Computed values

a Ge vacancy near the interface of SiO2 on relaxed Si0.25Ge0.75(001), 6.1 Å into the Si0.25Ge0.75 from interface 2, at a site bonded to 3 Ge + 1 Si by HSE06 (remark: one site in one model; this method missed its lab check) → isotropic part of the 73Ge hyperfine tensor at the atom with the largest spin, charge state -1 -139.6 MHz